DFT results

crystal & case & theory & remark & result \\
\hline
hydroxylated α-Al2O3(0001), with 15.3 bridging OH per nm² & C atom (in a molecule with no bond to the surface; bonded to 2 H and 2 C; one of 2 alike) of intact adsorbed (benzene)(1,3-cyclohexadiene)ruthenium, coverage 0.73 per nm² & PBEsol ΔSCF on r²SCAN+rVV10 geometries & its lab check passed, but had no case like this & C 1s binding energy (referenced to the vacuum level of the adsorbate-free surface, calibrated to one measured line) 289.10 eV \\
anatase TiO$_2$(101) fluorinated to 5.2 terminal and 5.2 bridging F per nm² & C atom (bonded to 2 H, O and C) of intact adsorbed EtOH, coverage 0.86 per nm² & PBEsol ΔSCF on r²SCAN+rVV10 geometries & its lab check passed, but had no case like this & C 1s binding energy (referenced to the vacuum level of the adsorbate-free surface, calibrated to one measured line) 292.73 eV \\
bare Ge(100) in the p(2×2) buckled-dimer reconstruction & C atom (bonded to 3 H and Al; one of 2 alike) of intact adsorbed AlMe2Cl, coverage 0.78 per nm² & r²SCAN ΔSCF on r²SCAN+rVV10 geometries & its lab check passed, but had no case like this; at best metastable, as a reacted form is lower & C 1s binding energy (referenced to the vacuum level of the adsorbate-free surface, calibrated to one measured line) 288.06 eV \\
bare (0001) β-Si$_3$N$_4$ & C atom (bonded to H, 2 C and Co; one of 5 alike) of intact adsorbed CoCp(CO)2, coverage 0.67 per nm² & r²SCAN ΔSCF on r²SCAN+rVV10 geometries & its lab check passed, but had no case like this; the surface is metastable, as it has a lower form & C 1s binding energy (referenced to the vacuum level of the adsorbate-free surface, calibrated to one measured line) 290.37 eV \\
α-cristobalite SiO2(101) with 4.9 single silanols per nm² & C atom (in a molecule with no bond to the surface; bonded to 3 H and C; one of 3 alike) of intact adsorbed PEt3, coverage 0.61 per nm² & r²SCAN ΔSCF on r²SCAN+rVV10 geometries & its lab check passed, but had no case like this & C 1s binding energy (referenced to the vacuum level of the adsorbate-free surface, calibrated to one measured line) 290.33 eV \\
(111) surface of iridium with 25% of its fcc hollows occupied by oxygen in a 2×2 superstructure & C atom (bonded to 3 H and C) of intact adsorbed EtCOOH, coverage 0.98 per nm² & RPBE ΔSCF on r²SCAN+rVV10 geometries & its lab check passed, but had no case like this; at best metastable, as a reacted form is lower; the hole is probably overscreened in this small cell & C 1s BE (vs. E$_F$, one-point calibration to experiment) 284.95 eV \\